Q: What does DFT-PBEsol give for Fe2InN (P63/mmc)?
A: The D(E) averaged from about 0.2 eV below to about 0.2 eV above EF is 0.451 states/eV per atom, the spin polarization around the Fermi energy is -14.09 %, the GH is 82.25 GPa, the Hill-averaged Young's modulus is 214.7 GPa, the C11 is 325.3 GPa and the C12 is 147.5 GPa.

Task: estimate the hybrid DFT (HSE06) result for HfMo5 (Cmmm).
Answer: D(E) averaged from about 0.2 eV below to about 0.2 eV above EF 0.373 states/eV per atom, GH 111.1 GPa, Hill-averaged Young's modulus 289.4 GPa, Poisson's ratio (Voigt–Reuss–Hill average) 0.303, isotropic aggregate VP 5.899 km/s and speed of sound (shear waves, polycrystal) 3.138 km/s

Task: estimate the BEEF-vdW result for TaTi (P4/nmm) (biaxially strained by -3% in the (100) plane).
Answer: D(E) averaged from about 0.2 eV below to about 0.2 eV above EF 1.943 states/eV per atom, average Fermi velocity 3.118 10⁵ m/s, E(ε) − E(0) 13.71 meV per atom and average in-plane stress (σxx + σyy)/2 (tensile > 0) -3.434 GPa

Task: estimate the r2SCAN+SOC result for LaCoIr (Imma).
Answer: D(E) averaged from about 0.2 eV below to about 0.2 eV above EF 0.945 states/eV per atom

Task: estimate the MGGAC result for RhSn2 (I4/mcm) (biaxially strained by +2% in the (001) plane).
Answer: D(E) averaged from about 0.2 eV below to about 0.2 eV above EF 0.346 states/eV per atom

Q: What does DFT-PBEsol give for ζ-Ta4C3 (R-3m)?
A: The D(E) averaged from about 0.2 eV below to about 0.2 eV above EF is 0.229 states/eV per atom, the GH is 183.2 GPa, the Hill-averaged Young's modulus is 457.7 GPa, the C11 is 575.9 GPa, the C12 is 167.7 GPa and the C13 is 175.8 GPa.

Task: estimate the rev-vdW-DF2 result for CdCuMg2O4 (Pmm2).
Answer: D(E) averaged from about 0.2 eV below to about 0.2 eV above EF 0.215 states/eV per atom, spin polarization around the Fermi energy 29.13 % and largest atomic spin magnetic moment 0.351 μ_B

Q: What does r2SCAN+SOC give for La2Cd6SiGe (Amm2)?
A: The D(E) averaged from about 0.2 eV below to about 0.2 eV above EF is 0.261 states/eV per atom.

Task: estimate the SOGGA result for Ag6Au2In (Immm).
Answer: D(E) averaged from about 0.2 eV below to about 0.2 eV above EF 0.276 states/eV per atom

Task: estimate the DFT-PBEsol result for Co2AgNi2Al5 (Amm2).
Answer: D(E) averaged from about 0.2 eV below to about 0.2 eV above EF 0.436 states/eV per atom, spin polarization around the Fermi energy 16.67 % and largest atomic spin magnetic moment 0.321 μ_B

Task: estimate the DFT (LDA) result for In3AlSb3P (P3m1).
Answer: D(E) averaged from about 0.2 eV below to about 0.2 eV above EF 0.049 states/eV per atom

Task: estimate the DFT-PBEsol result for Pt5AgSe (P4/mmm).
Answer: D(E) averaged from about 0.2 eV below to about 0.2 eV above EF 0.573 states/eV per atom, GH 52.00 GPa, Hill-averaged Young's modulus 143.4 GPa, C11 259.8 GPa, C12 205.9 GPa and C13 161.6 GPa

Task: estimate the DFT (LDA) result for CoPtNi3Al3 (P4mm).
Answer: D(E) averaged from about 0.2 eV below to about 0.2 eV above EF 0.613 states/eV per atom

Task: estimate the DFT (r2SCAN) result for NbS (I41md).
Answer: D(E) averaged from about 0.2 eV below to about 0.2 eV above EF 0.544 states/eV per atom, average Fermi velocity 4.731 10⁵ m/s, GH 102.3 GPa, Hill-averaged Young's modulus 260.0 GPa, energy relative to the NiAs-type phase -10.96 meV per atom and Poisson's ratio (Voigt–Reuss–Hill average) 0.271

Q: What does optPBE-vdW give for GdCoSn2 (Cmmm) (in the GdCoGa2 lattice)?
A: The D(E) averaged from about 0.2 eV below to about 0.2 eV above EF is 0.495 states/eV per atom, the spin polarization around the Fermi energy is -5.73 % and the largest atomic spin magnetic moment is 6.750 μ_B.

Task: estimate the DFT (r2SCAN) result for Nb2Cr3Ru (R-3m).
Answer: D(E) averaged from about 0.2 eV below to about 0.2 eV above EF 1.421 states/eV per atom